Simulation summary

r2SCAN+rVV10//rev-vdW-DF2 run on the reaction SiH4* → SiH3* + H* on Si-terminated tetragonal WSi2(112) precovered with 14.5 O per nm², 1.24 nm² cell (remark: not checked against measurements; the surface itself rearranges; the layer rearranges into a lower form than its reference; the layer has a lower arrangement that the search missed; may include a further rebuilding of the surface) finished: reaction energy with each species adsorbed separately = -0.30 eV
PBEsol ΔSCF on r2SCAN+rVV10 geometries run on α-cristobalite SiO2(101) surface with 4.9 single silanol groups per nm², O atom (in ClHO2V; bonded to V) of the adsorbed product of the step O-VOCl2* + H2O → O-VOCl(OH)* + HCl (earlier: VOCl3 binds at O-H and loses Cl as HCl), coverage 0.61 per nm² (remark: not checked against measurements; the product may have lower forms) finished: O 1s binding energy shift relative to O bonded to V in gas-phase VOCl3 = -1.31 eV
PBEsol on r2SCAN geometries run on W2C (space group P-31m), vacancy-assisted Cr migration, on W's site, paired with a vacancy of W, rich limits set by the pure elements or spontaneous vacancies, ignoring other compounds (remark: the same calculation in r2SCAN missed its lab check; diffusion in real samples may be far faster) finished: Ea for diffusion, equilibrium cv, W-rich = 4.21 eV, Ea for diffusion, equilibrium cv, C-rich = 4.10 eV
HSE06 on r2SCAN geometries run on amorphous 10:1:1 indium-gallium-zinc oxide, In atom (bonded to 6 O at 2.07 to 2.48 Å) (the higher in coupling of 2 such), defect-free, quenched sample 6 (remark: such values missed their lab check, which had only other elements; a learned potential made the glass; the sign means little, as η is near 1) finished: nuclear quadrupole interaction constant C_Q(¹¹⁵In) = 205 MHz
PBEsol on HSE06 geometries run on 3C-SiC, Be dopant on a Si site (BeSi), 3C polytype, charge -1, spin 1/2, about C3v symmetry, nucleus: C with 4 Si at 1.88 to 1.90 Å, 2.95 Å from the atom with the most spin, mean of 3 alike finished: isotropic HFCC for ¹³C = 10.7 MHz, ¹³C anisotropic hyperfine parameter b (A∥ = a + 2b) = 5.03 MHz, spin density integrated over the atom's Voronoi cell = 0.047 electrons
r²SCAN run on hydrogen interstitial (H_i) in amorphous In-Hf oxide with In:Hf = 5:1, charge -1, as a hydroxyl whose O is bonded to Hf at 2.19 Å, In at 2.27 Å, In at 2.33 Å, with the next O 2.02 Å from H (remark: a learned potential made the glass; this method's wavenumbers just missed their lab check) finished: harmonic O–H stretch wavenumber = 3672 1/cm, O-H bond length = 0.969 Å, q_Bader(H) = 0.60 e
harmonic transition-state theory on rev-vdW-DF2 run on elementary step CO2* → CO* + O* on the CO-precovered (3.0 per nm²) Si-terminated Mo3Si(110) surface, 1.35 nm² cell (remark: this method missed its lab check on clean surfaces' barriers; any barrier to entering the layer is left out) finished: log10(sr) at 300 °C, with sr the reactive sticking coefficient without blocking by the layer = -2.2
r²SCAN run on Ru (space group P63/mmc), Cu-Cl pair (Cu on Ru's site and Cl off-centre on a vacant Ru site), 96-site supercell, 2.73 Å apart, on lattice sites 2.65 Å apart, sharing 2 host neighbours, Cl beside 4 Ru finished: nearest Cl–Ru separation = 2.33 Å, off-centre shift of chlorine relative to its lattice site = 0.55 Å
r²SCAN run on rutile GeO2 (space group P42/mnm), Fe on Ge's site, net spin 4 μB at charge 0 and 5 μB at charge -1, in a metastable form at charge 0 (remark: a lower electronic state was found; such energies were too low in their lab check) finished: Eem for electron capture at q = 0 (vertical, if radiative) = 0.65 eV, vertical valence-band-to-defect transition energy, initial charge 0 = 1.85 eV
optB88-vdW on rev-vdW-DF2 geometries run on clean iridium (111) surface, ordered monolayer of the sulfonic acid C18H38O3S (R-SO3H → RSO3* + ½ H2, R = octadecyl) (remark: not checked against measurements; a thicker slab probably binds a little more strongly; a small difference, which magnifies errors) finished: differential reaction energy per molecule from 3.93 to 4.49 molecules/nm² (negative = favorable) = -3.0 eV, differential reaction energy per molecule from 4.49 to 5.24 molecules/nm² (negative = favorable) = -1.0 eV
binary-encounter-Bethe (BEB) theory on G0W0 levels//ωB97X-D3(BJ) run on gaseous Mg(EtCp)2, name: bis(ethylcyclopentadienyl)magnesium (remark: not checked against measurements) finished: electron energy at which the ionization cross section peaks = 70 eV
binary-encounter-Bethe (BEB) theory on G0W0 levels//ωB97X-D3(BJ) run on gaseous BH3(NMe3), name: trihydrido(trimethylamine)boron (remark: not checked against measurements) finished: electron energy at which the ionization cross section peaks = 72 eV
r2SCAN ΔSCF on r2SCAN+rVV10 geometries run on hydroxylated monoclinic HfO2(-111), with 2.3 terminal OH and 2.3 bridging OH per nm², C atom (bonded to 4 C) of intact adsorbed dicobalt hexacarbonyl tert-butylacetylene, coverage 0.76 per nm² (remark: its lab check passed, but had no case like this; less sure, as electrons probably drifted into a level that the hole pulls down) finished: binding energy Eb of the carbon 1s level with respect to the vacuum level of the surface without adsorbates (calibrated to one measured line) = 291.12 eV
transition-state theory on RPBE//r2SCAN+rVV10 run on a-Si2N2O slab carrying 1.7 NH2, 3.4 OH and 3.4 NH per nm² of surface, etch step (*N)(*O)2Si(NH2) + HF(g) → (*N)(*O)SiF(NH2) + *OH (HF breaking the Si-O back bond, with a neighbouring group of the surface as the proton's relay), at the Si that starts bonded to O at 1.63, O at 1.64, N at 1.71 and N at 1.72 Å, whose 1.63 Å bond breaks, 1.18 nm² cell (remark: r2SCAN+rVV10 missed its lab check on barriers; its edge-sharing tetrahedra may be unusually reactive; one patch of a glass that a learned potential made; one site of one small amorphous model; the surface is metastable, as it has a lower form) finished: log₁₀ of the barrier-crossing rate (s⁻¹ per free site) from the gas phase at 250 °C and 1 Torr = -10.5, log₁₀ of the barrier-crossing rate (s⁻¹ per free site) from the gas phase at 600 °C and 1 Torr = -5.4, log10 of the rate constant in s⁻¹ for reaction from the adsorbed state at 25 °C = -18.5, log10 of the rate constant in s⁻¹ for reaction from the adsorbed state at 250 °C = -4.9, log10 of the rate constant in s⁻¹ for reaction from the adsorbed state at 600 °C = 2.4
r2SCAN ΔSCF on r2SCAN+rVV10 geometries run on pristine Cu2O(111), Si atom (in Cl4Si2; bonded to 2 Cl and Si, and to O of the surface; one of 2 alike) of reacted Si2Cl6 (split into Cl4Si2 (on Cu and O) and 2 × Cl (on Cu)), coverage 0.81 per nm² (remark: not checked against measurements; another termination may be more stable; the surface is metastable, as it has a lower form; other products may be lower) finished: initial-state contribution to the Si 2p3/2 core-level shift relative to Si bonded to 3 Cl and Si in gas-phase Si2Cl6 = -0.49 eV
r²SCAN run on amorphous gallium zinc oxide with an atomic Ga:Zn ratio of 5:1, O atom (bonded to 2 Ga and 1 Zn; 2.73 Å from the defect) at interstitial H (charge -1; as H on metal; nearest metals Zn at 1.6 Å, Ga at 1.8 Å, Ga at 2.7 Å, Ga at 2.8 Å and Ga at 2.8 Å) (remark: such values missed their lab check; a learned potential made the glass; usually not the lowest form at this charge) finished: nuclear quadrupole coupling constant C_Q of ¹⁷O = 5.78 MHz, EFG asymmetry parameter η = 0.51